{"formula": "Sr6AsP2At3", "sg": "C2/m", "case": "C2/m order with 33% unlike pairs", "xc": "optPBE-vdW", "calculated band gap [eV]": 1.7}
{"formula": "CsKNaAs", "sg": "P-3m1", "case": "on the lattice of CsKNaP", "xc": "HSE", "calculated band gap [eV]": 1.0}
{"formula": "Sr2PdLi", "sg": "P4/mmm, tetragonal", "xc": "GGA-PBEsol", "calculated band gap [eV]": 0.0}
{"formula": "wurtzite LiBr", "case": "1.5 GPa", "xc": "GW (G0W0 from PBE)", "calculated band gap [eV]": 7.5, "expt.": "LiBr (NaCl structure, Fm-3m) at ambient pressure: band gap = 7.6 eV"}
{"formula": "CeOF", "sg": "P4/nmm, tetragonal", "xc": "GGA-PBEsol", "calculated band gap [eV]": 0.0}
{"formula": "PbTi2SnO6", "sg": "Fm-3m, cubic", "case": "2 GPa", "xc": "GGA-PBEsol", "calculated band gap [eV]": 1.2}
{"formula": "C2N2Te3", "sg": "Pnma, orthorhombic", "xc": "HSE", "calculated band gap [eV]": 2.3}
{"formula": "Zn2Sb2O7", "sg": "C2/m", "case": "+1.2% uniaxial strain along [001]", "xc": "revTPSS", "calculated band gap [eV]": 1.8}
{"formula": "Li3AcAs2", "sg": "P-3m1, trigonal", "xc": "HSE12", "calculated band gap [eV]": 1.3}
{"formula": "zircon-type LuVO4", "sg": "I4_1/amd, tetragonal", "case": "-1% strain applied along the [110] axis", "xc": "HLE16", "calculated band gap [eV]": 2.8, "expt.": "unstrained LuVO4 (I41/amd): band gap = 3.8 eV (single crystal)"}
{"formula": "HfZrSnSe6", "sg": "R3, rhombohedral", "xc": "HSE06+D3", "calculated band gap [eV]": 0.8}
{"formula": "MnPtCo3Ni3", "sg": "Amm2, orthorhombic", "case": "under biaxial strain of +0.5% in the (010) plane", "xc": "GGA-PBEsol", "calculated band gap [eV]": 0.0}
{"formula": "Mn3Cr5", "sg": "Im-3m", "xc": "r²SCAN", "calculated band gap [eV]": 0.0}
{"formula": "K3Nb2S11", "sg": "C2/c", "xc": "DSH", "calculated band gap [eV]": 3.0}
{"formula": "GdAgOS", "sg": "P4/nmm, tetragonal", "case": "cell parameters taken from GdAgOSe", "xc": "DD-r2SCANH", "calculated band gap [eV]": 2.3}
{"formula": "Sr2Pd3CuBi4", "sg": "P-4m2, tetragonal", "xc": "LDA (VWN)", "calculated band gap [eV]": 0.0}